Simulation summary

MgGeN2 [#160]
functional: r²SCAN
mean electron mass: 0.15 m_e

Zn2MgO3 [#119]
functional: GGA-PBEsol
mean electron mass: 0.22 m_e

iron pyrite (FeS2), under 10 GPa
functional: GGA-PBEsol
remark: doubtful: the gap is so narrow that the bands may be inverted
mean electron mass: 0.32 m_e

KSnP [P63mc]
functional: PBEsol+SOC
remark: doubtful
mean electron mass: 0.31 m_e

Fe4Nb4SbAs3 [#215]
functional: revTPSS
mean electron mass: 0.29 m_e

Na2In2SeS3 [Cm]
functional: GGA-PBEsol
remark: doubtful
mean electron mass: 0.38 m_e

B2NP [P-4m2], -1.5% biaxial strain in the (001) plane
functional: GFN1-xTB (tight binding)
mean electron mass: 0.95 m_e

GaAlP2 [P-4m2]
functional: DFT-LDA
remark: doubtful
mean electron mass: 0.39 m_e